compound  case  functional  remark  result
amorphous Si3N4, surface groups: 4.3 NH2/nm² + 4.3 NH/nm²  reaction N-H* + SiH2(NEt2)2 → N-SiH2(NEt2)* + HNEt2 (SiH2(NEt2)2 = bis(diethylamino)silane), 2.33 nm² surface unit cell, gas-phase pressure of 10 Pa  transition-state theory on ωB97M-V//r2SCAN+rVV10  r2SCAN+rVV10 missed its lab check on sticking probabilities; its edge-sharing tetrahedra may be unusually reactive; one patch of a glass that a learned potential made; the slab has a lower form  Arrhenius activation energy of the surface reaction starting from the adsorbed state at 250 °C 1.46 eV; log10 of the rate constant from the adsorbed state in s⁻¹ at 250 °C -2.6; log10 k_r (reverse reaction, k_r in s⁻¹) at 250 °C -3.7; log10 of the fraction of impinging molecules that react at 250 °C -12.7
amorphous Al2O3 surface with an OH density of 7.2 nm⁻²  reaction O-H* + MoO2Cl2 → O-MoO2Cl* + HCl at a full inhibitor layer of hexamethyldisilazane (bound by SiMe3(NHSiMe3) + H* → SiC3H9* + SiC3H11N; 2.7 per nm²), 1.11 nm² surface unit cell, gas-phase pressure of 10 Pa  transition-state theory on rev-vdW-DF2//r2SCAN+rVV10  not checked against measurements; from a constrained structure, not a true saddle; one patch of a glass that a learned potential made; the products lie above the transition state; the slab has a lower form; with estimated vibrations  Arrhenius activation energy of the surface reaction starting from the adsorbed state at 400 °C 0.50 eV; log10 of the rate constant from the adsorbed state in s⁻¹ at 400 °C 9.5; log10 of the fraction of impinging molecules that react at 400 °C -6.1
bare Mo(110) surface  reaction [C5H7O2]* + Mo(C6H6)2 → [C5H7O2]Mo(C6H6)* + C6H6 at a full inhibitor layer of acetylacetone (enol) (bound by Hacac → C5H7O2* + ½ H2; 3.3 per nm²), 1.54 nm² surface unit cell, gas-phase pressure of 10 Pa  transition-state theory on rev-vdW-DF2//r2SCAN+rVV10  not checked against measurements; from a constrained structure, not a true saddle; the true top may be higher; with estimated vibrations  Arrhenius activation energy of the surface reaction starting from the adsorbed state at 250 °C 1.39 eV; log10 of the rate constant from the adsorbed state in s⁻¹ at 250 °C -1.6
amorphous SiO2 surface with an OH density of 4.1 nm⁻²  reaction acetone → C3H6O* (in which the surface's O-Si bond parts), 1.45 nm² surface unit cell, gas-phase pressure of 10 Pa  transition-state theory on optB88-vdW//r2SCAN+rVV10  r2SCAN+rVV10 missed its lab check on sticking probabilities; one patch of a glass that a learned potential made; the slab has a lower form; with estimated vibrations  Arrhenius activation energy of the surface reaction starting from the adsorbed state at 250 °C 2.07 eV; log10 of the rate constant from the adsorbed state in s⁻¹ at 250 °C -8.7; log10 k_r (reverse reaction, k_r in s⁻¹) at 250 °C -6.5; log10 of the fraction of impinging molecules that react at 250 °C -14.7
bare Ru(0001)  reaction thiophene → C4H4S* (with its ring open), 1.01 nm² cell, gas at 10 Pa  transition-state theory on r2SCAN+rVV10  this method missed its lab check on sticking probabilities  Arrhenius activation energy of the surface reaction starting from the adsorbed state at 250 °C 0.21 eV; log10 of the frequency factor for reaction of the adsorbed molecule in s⁻¹ at 250 °C 13.5; log10 of the rate constant from the adsorbed state in s⁻¹ at 250 °C 11.5; log10 k_r (reverse reaction, k_r in s⁻¹) at 250 °C 0.9; log10 of the fraction of impinging molecules that react at 250 °C 0.0
bare W(110) surface  reaction Hf(NEtMe)4 → C12H31HfN4* + H* (by C-H scission; Hf(NEtMe)4 = tetrakis(ethylmethylamido)hafnium) at a full inhibitor layer of acetic acid (bound by AcOH → C2H3O2* + ½ H2; 7.4 per nm²), 1.48 nm² surface unit cell, gas-phase pressure of 10 Pa  transition-state theory on r2SCAN+rVV10  not checked against measurements; from a constrained structure, not a true saddle; the inhibitors move aside, over an unknown barrier; with estimated vibrations  Arrhenius activation energy of the surface reaction starting from the adsorbed state at 250 °C 3.49 eV; log10 of the frequency factor for reaction of the adsorbed molecule in s⁻¹ at 250 °C 9.4; log10 of the rate constant from the adsorbed state in s⁻¹ at 250 °C -24.3; log10 of the fraction of impinging molecules that react at 250 °C -39.2
amorphous HfO2 with 6.7 OH per nm²  reaction O-H* + Hf(MeCp)2Me(OMe) → O-Hf(MeCp)2(OMe)* + CH4 (Hf(MeCp)2Me(OMe) = methoxo(methyl)bis(methylcyclopentadienyl)hafnium) at a full inhibitor layer of acetylacetone (enol) (bound by Hacac + OH* → C5H7O2* + H2O; 3.3 per nm²), less one molecule per cell,, 1.19 nm² cell, gas at 10 Pa  transition-state theory on rev-vdW-DF2//r2SCAN+rVV10  not checked against measurements; an unconfirmed saddle; one patch of a glass that a learned potential made; with estimated vibrations  Arrhenius activation energy of the surface reaction starting from the adsorbed state at 250 °C 1.85 eV; log10 of the rate constant from the adsorbed state in s⁻¹ at 250 °C -7.8; log10 k_r (reverse reaction, k_r in s⁻¹) at 250 °C -6.5; log10 of the fraction of impinging molecules that react at 250 °C -20.3
bare Cu(111)  reaction Ru(dmbd)(CO)3 → Ru(CO)3* + dmbd* (Ru(dmbd)(CO)3 = tricarbonyl(2,3-dimethylbutadiene)ruthenium) at a full inhibitor layer of ethanol (bound by EtOH → C2H5O* + ½ H2; 4.7 per nm²), less one molecule per cell,, 1.48 nm² cell, gas at 10 Pa  transition-state theory on optB88-vdW//r2SCAN+rVV10  not checked against measurements; from a constrained structure, not a true saddle; the inhibitors move aside, over an unknown barrier; with estimated vibrations  Arrhenius activation energy of the surface reaction starting from the adsorbed state at 250 °C 0.78 eV; log10 of the rate constant from the adsorbed state in s⁻¹ at 250 °C 3.5; log10 k_r (reverse reaction, k_r in s⁻¹) at 250 °C 2.5; log10 of the site-normalized forward reaction rate in s⁻¹ at 250 °C, treating the reaction as irreversible -3.8
bare Pt(111) surface  reaction Ru(tmm)(CO)3 → Ru(tmm)(CO)2* + CO* (Ru(tmm)(CO)3 = tricarbonyl(trimethylenemethane)ruthenium) at a full inhibitor layer of bis(dimethylamino)dimethylsilane (bound by SiMe2(NMe2)2 → SiC6H17N2* + ½ H2; 1.2 per nm²), 1.67 nm² surface unit cell, gas-phase pressure of 10 Pa  transition-state theory on optB88-vdW//r2SCAN+rVV10  not checked against measurements; with estimated vibrations  Arrhenius activation energy of the surface reaction starting from the adsorbed state at 250 °C 0.07 eV; log10 of the rate constant from the adsorbed state in s⁻¹ at 250 °C 12.4; log10 k_r (reverse reaction, k_r in s⁻¹) at 250 °C 2.9; log10 of the fraction of impinging molecules that react at 250 °C 0.0